First-principles data

PET-OMAD-S+D3(BJ) (machine-learned potential) gives a (001) slab of B20 CoSi (t_film = 6.6 Å) a surface energy γ of 3.09 J/m².

CHGNet 0.3.0 (machine-learned potential) gives a (10-10) slab of C14 Laves phase Au2K (#194) (t_film = 10.0 Å) a surface energy γ of 0.14 J/m².

r²SCAN+D3(BJ)-ATM gives the (111) surface of Cs2SnI6 (Fm-3m) (6.7 Å film) (remark: doubtful: it includes the strain energy of another functional's geometry) a surface energy γ of 0.12 J/m².

PBE predicts that a (110) slab of TaAlO4 (#109) (t_film = 6.9 Å) has a surface energy γ of 1.04 J/m².

vdW-DF gives a (11-20) slab of ilmenite-type ZnGeO3 (#148) (t_film = 7.5 Å) (remark: doubtful: it includes the strain energy of another functional's geometry) a surface energy γ of 1.10 J/m².

rev-vdW-DF2 predicts that the (100) surface of Pt2GeSi (Pmma) (4.9 Å film) (remark: doubtful: it includes the strain energy of another functional's geometry) has a surface energy γ of 0.89 J/m².

PBEsol gives a (010) slab of WTaO4 (#65) (t_film = 10.6 Å) a surface energy γ of 1.57 J/m².

PET-MAD-S 1.6 (machine-learned potential) predicts that a (11-20) slab of Zn3Hg2S4Se (#160) (t_film = 4.0 Å) has a surface energy γ of 0.28 J/m².

LDA predicts that the (11-20) surface of wurtzite AlP (P63mc) (7.8 Å film) (remark: doubtful: it includes the strain energy of another functional's geometry) has a surface energy γ of 1.03 J/m².

r2SCAN gives a (100) slab of Cu5Ni2 (#12) (t_film = 12.3 Å) a surface energy γ of 2.00 J/m².

SevenNet-l3i5 (machine-learned potential) predicts that a (10-11) slab of FeNi (#166) (t_film = 4.3 Å) has a surface energy γ of 1.49 J/m².

PBEsol gives a (0001) slab of 4H-Ag (t_film = 11.8 Å) a surface energy γ of 0.98 J/m². In experiments on Ag (Fm-3m), the mean surface energy is 1.14 J/m² (crystal-vapor).

PBEsol+D3 gives a (010) slab of SnSiO4 (#65) (t_film = 9.8 Å) (remark: doubtful: it includes the strain energy of another functional's geometry) a surface energy γ of 1.58 J/m².

PET-OMat-S (machine-learned potential) gives the (10-10) surface of Sr4SSe3 (R-3m) (6.3 Å film) a surface energy γ of 0.83 J/m².

PBE predicts that a (110) slab of WP2 (#12) (t_film = 8.7 Å) (remark: doubtful: it includes the strain energy of another functional's geometry) has a surface energy γ of 1.33 J/m².

AM05 gives a (110) slab of chalcopyrite InAgTe2 (t_film = 9.0 Å) (remark: doubtful: it includes the strain energy of another functional's geometry) a surface energy γ of 0.22 J/m².

PET-OMat-S (machine-learned potential) predicts that a (11-20) slab of MoRu (#166) (t_film = 5.5 Å) has a surface energy γ of 2.44 J/m².

PBE gives a (100) slab of rutile-type ZrO2 (t_film = 12.3 Å) a surface energy γ of 1.04 J/m². Experimentally, ZrO2 (monoclinic, P21/c) has a mean surface energy of 3.4 J/m² (surface enthalpy, anhydrous surface, averaged over facets, calorimetry on nanoparticles).

PBE predicts that a (11-20) slab of InBP2 (#156) (t_film = 5.5 Å) has a surface energy γ of 0.20 J/m².

PET-OMat-S (machine-learned potential) gives a (11-20) slab of K2Ge2CS (#156) (t_film = 3.5 Å) a surface energy γ of 0.02 J/m².

PBEsol predicts that a (110) slab of AlSb (#216) (t_film = 6.5 Å) has a surface energy γ of 0.66 J/m².

PBE gives a (110) slab of AlNaAsI (#69) (t_film = 11.7 Å) a surface energy γ of 0.21 J/m².

r2SCAN predicts that a (001) slab of ReSTe (#216) (t_film = 15.0 Å) has a surface energy γ of 0.58 J/m².

PBEsol predicts that the (100) surface of In5N2P2As (I-4m2) (3.9 Å film) has a surface energy γ of 0.54 J/m².